Computed values

## InAl$_4$PAs$_4$ (R3m), germanium incorporated on the arsenic sublattice ($\mathrm{Ge_{As}}$) (site 3 of 4), 1/16 substitution
DFT-LDA results
remark: doubtful: the moment doesn't fit the electron count, so bands are partly filled on this k-mesh
net spin magnetization integrated over the cell: 0.556 μ_B
maximum atom-resolved spin moment: 0.074 μ_B

## delafossite copper gallium oxide, molybdenum incorporated on the gallium sublattice ($\mathrm{Mo_{Ga}}$), Mo doping level: 25%
AM05 results
net spin magnetization integrated over the cell: 3 μ_B
maximum atom-resolved spin moment: 2.341 μ_B

## LiNbFeSn (F$\bar{4}$3m), cobalt incorporated on the iron sublattice ($\mathrm{Co_{Fe}}$), 1/8 substitution
r²SCAN results
remark: doubtful
net spin magnetization integrated over the cell: 0.121 μ_B
maximum atom-resolved spin moment: 1.538 μ_B

## Ga$_3$PAs$_2$ (P3m1), neutral antisite phosphorus on the gallium sublattice ($\mathrm{P_{Ga}}$) (site 2 of 6), periodic cell with 36 atoms
MS1 results
remark: doubtful
net spin magnetization integrated over the cell: 0.000 μ_B
maximum atom-resolved spin moment: 0.000 μ_B

## PtCl2Br2 (P-1, #2), substitutional sulfur impurity at the bromine site (SBr), 1/14 substitution
GGA-PBEsol results
net spin magnetization integrated over the cell: 1 μ_B
maximum atom-resolved spin moment: 0.708 μ_B

## LaHfNO$_2$ (I2$_1$2$_1$2$_1$), neutral missing nitrogen atom ($\mathrm{v_{N}}$), periodic cell with 30 atoms
GGA-PBEsol results
remark: doubtful: the moment doesn't fit the electron count, so bands are partly filled on this k-mesh
net spin magnetization integrated over the cell: 0.735 μ_B
maximum atom-resolved spin moment: 0.069 μ_B

## TlIn$_4$I$_5$ (R$\bar{3}$m), neutral antisite indium on the iodine sublattice ($\mathrm{In_{I}}$) (site 1 of 3), periodic cell with 30 atoms
vdW-DF2 results
remark: doubtful: the moment doesn't fit the electron count, so bands are partly filled on this k-mesh
net spin magnetization integrated over the cell: 1.881 μ_B
maximum atom-resolved spin moment: 0.501 μ_B

## In$_8$P$_3$As$_2$Sb$_3$ (Cm), neutral missing antimony atom ($\mathrm{v_{Sb}}$) (site 3 of 3), periodic cell with 48 atoms
AM05 results
remark: doubtful
net spin magnetization integrated over the cell: 0.124 μ_B
maximum atom-resolved spin moment: 0.014 μ_B

## BaVF$_6$ (R$\bar{3}$m), indium incorporated on the vanadium sublattice ($\mathrm{In_{V}}$), In doping level: 12.5%
GGA-PBEsol results
net spin magnetization integrated over the cell: 6 μ_B
maximum atom-resolved spin moment: 0.706 μ_B

## BSF (Amm2), neutral Li interstitial, 24-atom cell
DFT-LDA results
remark: doubtful
net spin magnetization integrated over the cell: 0.000 μ_B
maximum atom-resolved spin moment: 0.000 μ_B

## Ti$_3$Pt$_3$Ge$_2$Si (Imm2), neutral antisite platinum on the germanium sublattice ($\mathrm{Pt_{Ge}}$), periodic cell with 36 atoms
r²SCAN+rVV10 results
remark: doubtful: the moment doesn't fit the electron count, so bands are partly filled on this k-mesh
net spin magnetization integrated over the cell: 1.556 μ_B
maximum atom-resolved spin moment: 0.280 μ_B

## NaScS$_2$ (R$\bar{3}$m), arsenic incorporated on the sulfur sublattice ($\mathrm{As_{S}}$), 1/14 substitution
GGA-PBEsol results
remark: doubtful: the moment doesn't fit the electron count, so bands are partly filled on this k-mesh
net spin magnetization integrated over the cell: 0.556 μ_B
maximum atom-resolved spin moment: 0.192 μ_B

## Rb$_2$TeN$_2$ (C2/c), silicon incorporated on the nitrogen sublattice ($\mathrm{Si_{N}}$), 1/12 substitution
GGA-PBEsol results
net spin magnetization integrated over the cell: 1 μ_B
maximum atom-resolved spin moment: 0.174 μ_B

## Sr$_2$OBr$_2$ (Ibam), nitrogen incorporated on the oxygen sublattice ($\mathrm{N_{O}}$), 1/6 substitution
r²SCAN results
net spin magnetization integrated over the cell: 1 μ_B

## Rb$_3$SbF$_6$ (R3), sulfur incorporated on the fluorine sublattice ($\mathrm{S_{F}}$) (site 1 of 2), 1/24 substitution
GGA-PBEsol results
net spin magnetization integrated over the cell: 1 μ_B
maximum atom-resolved spin moment: 0.251 μ_B

## Ga$_3$AlB$_4$N$_8$ (Cm), neutral missing nitrogen atom ($\mathrm{v_{N}}$) (site 5 of 6), periodic cell with 32 atoms
Hartree-Fock results
net spin magnetization integrated over the cell: 1 μ_B
maximum atom-resolved spin moment: 0.190 μ_B

## ZrTiPt2Si2 (P-4m2), Ga substituting for Si (site 2 of 2), 1 in 8
r²SCAN results
remark: doubtful: the moment doesn't fit the electron count, so bands are partly filled on this k-mesh
net spin magnetization integrated over the cell: 0.793 μ_B
maximum atom-resolved spin moment: 0.220 μ_B

## Ba2NiTe4O10Cl2 (P-1), neutral Cl vacancy, 38-atom cell
r²SCAN+rVV10 results
net spin magnetization integrated over the cell: 3 μ_B
maximum atom-resolved spin moment: 1.652 μ_B

## Sr$_2$CuO$_2$Cl (R$\bar{3}$m), nitrogen incorporated on the oxygen sublattice ($\mathrm{N_{O}}$), 1/8 substitution
PBEsol+U+D3 results
net spin magnetization integrated over the cell: 1 μ_B
maximum atom-resolved spin moment: 0.530 μ_B

## NbWV2O8 (Cm), N substituting for O (site 4 of 8), 1 in 24
HSE03 results
net spin magnetization integrated over the cell: 14 μ_B
maximum atom-resolved spin moment: 1.911 μ_B

## MgZrNb$_2$O$_8$ (C2), neutral antisite magnesium on the niobium sublattice ($\mathrm{Mg_{Nb}}$) (site 1 of 2), periodic cell with 24 atoms
AK13 results
net spin magnetization integrated over the cell: 2.999 μ_B
maximum atom-resolved spin moment: 0.670 μ_B

## GaAl$_3$As$_4$ (Cm), neutral antisite aluminum on the arsenic sublattice ($\mathrm{Al_{As}}$) (site 1 of 8), periodic cell with 32 atoms
DFT-LDA results
remark: doubtful
net spin magnetization integrated over the cell: 0.000 μ_B

## Al2GaInN4 (#6), neutral vacant nitrogen site (Va_N) (site 1 of 8), 32-atom simulation cell
r²SCAN results
remark: doubtful: the moment doesn't fit the electron count, so bands are partly filled on this k-mesh
net spin magnetization integrated over the cell: 0.875 μ_B
maximum atom-resolved spin moment: 0.052 μ_B

## AgCd$_2$GaSe$_4$ (I$\bar{4}$2m), germanium incorporated on the gallium sublattice ($\mathrm{Ge_{Ga}}$), 1/5 substitution
RS-DDH results
remark: doubtful
net spin magnetization integrated over the cell: 1 μ_B

## beta-iron disilicide, vanadium incorporated on the iron sublattice (site 2 of 2), 1/16 substitution
GGA-PBEsol results
remark: doubtful: the moment doesn't fit the electron count, so bands are partly filled on this k-mesh
net spin magnetization integrated over the cell: 0.769 μ_B
maximum atom-resolved spin moment: 0.136 μ_B

## Y$_6$NiSb$_2$ (P$\bar{6}$2m), neutral yttrium self-interstitial ($\mathrm{Y_{i}}$), periodic cell with 27 atoms
GGA-PBEsol results
remark: doubtful
net spin magnetization integrated over the cell: 0.000 μ_B

## Na$_2$Ba$_2$UO$_2$S$_4$ (P$\bar{1}$), phosphorus incorporated on the oxygen sublattice ($\mathrm{P_{O}}$), 1/6 substitution
GGA-PBEsol results
net spin magnetization integrated over the cell: 1 μ_B

## Zn$_7$SSe$_6$ (Imm2), neutral missing zinc atom ($\mathrm{v_{Zn}}$) (site 4 of 4), periodic cell with 28 atoms
GGA-PBEsol results
remark: doubtful
net spin magnetization integrated over the cell: 0.236 μ_B
maximum atom-resolved spin moment: 0.068 μ_B

## BeCdHgS3 (P3m1), neutral S-on-Hg antisite, 24-atom cell
GGA-PBEsol results
net spin magnetization integrated over the cell: 1.998 μ_B
maximum atom-resolved spin moment: 0.576 μ_B

## RbCl (rubidium chloride) (R3m), selenium incorporated on the chlorine sublattice ($\mathrm{Se_{Cl}}$) (site 2 of 2), 1/14 substitution
r²SCAN results
net spin magnetization integrated over the cell: 1 μ_B

## Na$_2$MnTeO$_6$ (R3), fluorine incorporated on the oxygen sublattice ($\mathrm{F_{O}}$) (3-fold site), 1/24 substitution
r²SCAN+rVV10 results
net spin magnetization integrated over the cell: 13 μ_B
maximum atom-resolved spin moment: 3.424 μ_B

## In2Ga2Al3N7 (R3m), Si substituting for Al (site 2 of 3), 16.7% Si
r²SCAN+D3(BJ) results
remark: doubtful
net spin magnetization integrated over the cell: 0.388 μ_B
maximum atom-resolved spin moment: 0.049 μ_B